[PBEsol on HSE06 geometries] ordered Hf0.5Zr0.5O2 (space group Pc), tantalum substituting for hafnium, polar orthorhombic phase, Hf and Zr in alternate (001) planes, charge -2, spin 1/2, about C1 symmetry, nucleus: Ta with 6 O at 2.06 to 2.36 Å, part of the defect and with the most spin (remark: transition-metal guests' couplings missed their lab check; this charge is never the stable one; much of the isotropic part may be the PAW potential's error; the PAW potential made test molecules' isotropic parts too large; the orbital term is left out, and may be large; the isotropic part lacks core polarization): Fermi contact term of the ¹⁸¹Ta hyperfine coupling = -64.4 MHz